trigonal ordered Mg0.5Zn0.5S in #156, +2.4% biaxial strain in the (0001) plane / DFT (r2SCAN) / energy difference ΔE with respect to the unstrained lattice: 8.873 meV atom⁻¹ / average in-plane stress (tensile positive): 2.764 GPa
α-SnS in #62, +3% biaxial strain in the (001) plane / AM05 / energy difference ΔE with respect to the unstrained lattice: 5.729 meV atom⁻¹ / average in-plane stress (tensile positive): 1.254 GPa
rhombohedral KN3 in #166, +2.25% shear strain between [1-100] and [11-20] / DFT-LDA / energy difference ΔE with respect to the unstrained lattice: 0.146 meV atom⁻¹ / shear stress τ: 0.123 GPa
Heusler NbRu2Al, +1.5% uniaxial strain along [111] / hybrid DFT (HSE06) / energy difference ΔE with respect to the unstrained lattice: 3.643 meV atom⁻¹ / uniaxial stress (tension positive): 5.336 GPa
zinc-blende HgTe, -4.5% biaxial strain in the (001) plane, other dimensions held / DFT (r2SCAN) / energy difference ΔE with respect to the unstrained lattice: 43.30 meV atom⁻¹ / average in-plane stress (tensile positive): -4.832 GPa
trigonal ordered ZnS0.5Te0.5 in #156, +3% uniaxial strain along [0001] / PET-OMat-S (machine-learned potential) / energy difference ΔE with respect to the unstrained lattice: 6.218 meV atom⁻¹ / uniaxial stress (tension positive): 2.769 GPa
Zn2PN3 in Cmc21, -2% uniaxial strain along [100] / DFT (r2SCAN) / energy difference ΔE with respect to the unstrained lattice: 3.795 meV atom⁻¹ / uniaxial stress (tension positive): -5.818 GPa
orthorhombic ordered Mg0.5Cd0.5S0.5Te0.5 in #25, -1.5% biaxial strain in the (001) plane / DFT (r2SCAN) / energy difference ΔE with respect to the unstrained lattice: 1.987 meV atom⁻¹ / average in-plane stress (tensile positive): -0.699 GPa
1T-HfSe2 in P-3m1, -1% uniaxial strain along [0001] / r2SCAN+D3(BJ) / energy difference ΔE with respect to the unstrained lattice: 0.360 meV atom⁻¹ / uniaxial stress (tension positive): -0.395 GPa
cubic InN, -0.8% biaxial strain in the (001) plane / vdW-DF2 / energy difference ΔE with respect to the unstrained lattice: 0.963 meV atom⁻¹ / average in-plane stress (tensile positive): -1.021 GPa
r-BN in #160, +2% uniaxial strain along [11-20], other dimensions held / rev-vdW-DF2 / energy difference ΔE with respect to the unstrained lattice: 9.380 meV atom⁻¹ / uniaxial stress (tension positive): 16.76 GPa
tetragonal HfTiCu in #107, +1.5% uniaxial strain along [100] / PET-OMat-S (machine-learned potential) / energy difference ΔE with respect to the unstrained lattice: 1.398 meV atom⁻¹ / uniaxial stress (tension positive): 1.760 GPa